DFT-r2SCAN run on ordered W₀.₅Mo₀.₅Si₂ (space group C2/m) finished: ΔHf = -0.4 eV atom⁻¹
PET-OMat-S (machine-learned potential) run on Sn₃GeTe₃Se (space group R3m) finished: ΔHf = -0.3 eV atom⁻¹